Simulation summary

## diffusion of Fe along the Cu(111)–β-Si3N4(0001) coincidence boundary, coincidence-site match of 9:1 surface cells, θ = 0°, Si3N4 strain -0.3%, -0.3%
RPBE results
remark: the same calculation in r2SCAN missed its lab check; an idealized interface; may depend on the cell's width
Fe interstitial/interstitialcy migration energy, [-101] direction: 1.68 eV
Fe interstitial/interstitialcy migration energy, [1-21] direction: 1.68 eV